Computed values

* BiInCs2Br6 [Fm-3m], biaxially strained by -1% in the (001) plane: WC computed electronic band gap 0.69 eV
* wolframite-type gallium orthotantalate: SG4 (remark: doubtful) hole conductivity effective mass (directional harmonic mean) 2.118 m_0